- Co4Pt2Cu in R-3m: PBEsol+DMFT largest lasting moment of a d shell in the paramagnet 1.326 μB, largest instantaneous moment of a d shell 1.777 μB, mass enhancement of the quasiparticles 3.389